First-principles data

Q: What does DD-PBE0 on HSE06 geometries give for a Cl dopant on an O site in monoclinic ZrO₂ in P2₁/c (charge 0, spin 1/2, on the O site with 3 Zr at a mean 2.09 Å, about C1 symmetry, nucleus: Zr with 7 O at 2.06 to 2.30 Å, 3.3 Å from the atom with the most spin) (remark: hardly checked against measurements for such a metal; much of the isotropic part may be the PAW potential's error; the isotropic part is numerically unsure by about 3 MHz; the orbital term is left out, and may be large; the isotropic part lacks core polarization)?
A: The isotropic hyperfine parameter a for zirconium-91 is 4.80 MHz.